## Sb2SSeTe, sheet
PBE+D3(BJ) results
remark: doubtful
ionisation energy: 5.83 eV

## WS2 (tungsten(IV) sulfide), atomically thin sheet, bilayer, 0° twist, S atop W
LDA results
remark: doubtful
ionisation energy: 5.52 eV